Calculated properties

MS-B86bl run on Ba3Ti2Se6 [I4/mmm] (remark: doubtful: it includes the strain energy of another functional's geometry) finished: formation energy = -1.59 eV/atom
DFT (PBEsol) run on Cd5HgSe2Te4 [C2, no. 5] finished: formation energy = -0.38 eV/atom
r2SCAN meta-GGA run on intermetallic Pd2NiIn4 [R-3m, no. 166] finished: formation energy = -0.30 eV/atom
PET-OMat-S (machine-learned potential) run on ordered Sn0.5Ge0.5Te2 [P-42c, no. 112] finished: formation energy = -0.06 eV/atom
DFT-LDA run on intermetallic Rh7In [Fm-3m, no. 225] finished: formation energy = -0.07 eV/atom
r2SCAN meta-GGA run on intermetallic LaIrPt [Imma, no. 74] finished: formation energy = -0.96 eV/atom
PET-OMat-S+D3(BJ) (machine-learned potential) run on Cd6Be2Se5Te3 [P3m1, no. 156] finished: formation energy = -0.42 eV/atom
PET-OMat-S (machine-learned potential) run on In3Ga2P5 [R3m] finished: formation energy = -0.28 eV/atom
r2SCAN+D3(BJ)-ATM run on MgZn4Se5 [I-4] finished: formation energy = -0.95 eV/atom
MACE-MPA-0 (machine-learned potential) run on Ca8N2Sb2TeSe [Amm2] finished: formation energy = -1.29 eV/atom
PET-MAD-S 1.6 (machine-learned potential) run on beryllium cadmium zinc selenide Be2CdZnSe4 [R3m, no. 160] finished: formation energy = -0.80 eV/atom
rVV10 run on Au3Ga3S3Te2Se [P31m] finished: formation energy = -0.27 eV/atom
HSE06 hybrid DFT run on intermetallic Zn2AgGa [P4/mmm, no. 123] (remark: doubtful: it includes the strain energy of another functional's geometry) finished: formation energy = 0.04 eV/atom
DFT (PBEsol) run on CsNS3 [R3m] finished: formation energy = -0.06 eV/atom
PBEsol+D3(BJ) run on cesium lithium zinc fluoride CsLiZnF6 [P312, no. 149] finished: formation energy = -1.99 eV/atom
MACE-MPA-0 (machine-learned potential) run on intermetallic LaNiGa3 [I4mm, no. 107] finished: formation energy = -0.65 eV/atom
PET-OMat-S (machine-learned potential) run on β-MgAgSb [P4/nmm] finished: formation energy = -0.20 eV/atom
HSE06 hybrid DFT run on CaIr2SiGe [I4mm, no. 107] finished: formation energy = -0.92 eV/atom
AM05 run on B2NP [I-42d, no. 122] finished: formation energy = -0.60 eV/atom
DFT (PBEsol) run on Lu4S4TeSe [C2/m, no. 12] finished: formation energy = -1.88 eV/atom
RPA@r2SCAN run on potassium aluminum hydride K2AlH5 [P4/mmm, no. 123] finished: formation energy = -0.32 eV/atom
r2SCAN meta-GGA run on vanadium molybdenum aluminum nitride VMo2AlN4 [P3m1, no. 156] finished: formation energy = -0.78 eV/atom
DFT-LDA run on Ba2SrMgS4 [Cmmm] finished: formation energy = -2.10 eV/atom
HSE06 hybrid DFT run on intermetallic CrMn2Pt [P4/mmm, no. 123] (remark: doubtful: it includes the strain energy of another functional's geometry) finished: formation energy = -0.20 eV/atom